Simulation summary

According to HSE06, Os on Ga's site in zinc-blende GaAs (space group F-43m) (charge 0, spin 1/2, about C3v symmetry, nucleus: As with 4 Ga at 2.45 to 2.46 Å, 6.24 Å from the atom with the most spin, mean of 3 alike) (remark: sensitive to the k-mesh; the isotropic part lacks core polarization; in a test radical the isotropic part was over 25% off the all-electron value) has an isotropic part of the ⁷⁵As hyperfine interaction of 62.0 MHz and a b(⁷⁵As) (anisotropic hf term, A∥ = a + 2b) of 5.66 MHz.